compound; system; method; remark; two-body interaction energy at 2.6 Å separation [eV]; two-body interaction energy at 2.8 Å separation [eV]; two-body interaction energy at 3 Å separation [eV]; two-body interaction energy at 3.25 Å separation [eV]
free pair of neutral neon and manganese atoms; lowest state found, referenced to the free atoms; scalar-relativistic ωB97M-V; not checked against measurements; 0.210; 0.118; 0.061; 0.023